Simulation summary

Formula	Space group	Theory	Result
Li4MgGa	P6/mmm, hexagonal	r²SCAN	mean Li Bader volume 4.1 Å³; mean Mg Bader volume 29.7 Å³; mean Ga Bader volume 56.8 Å³
PbHfBr6	C2/m, monoclinic	r²SCAN+rVV10 shifted to the HSE06 gap	index of refraction for b-polarized light (589 nm) 2.11; refractive index at 589 nm at 20° to the c axis 2.26; index of refraction at 589 nm along a principal axis tilted 37° from a 2.32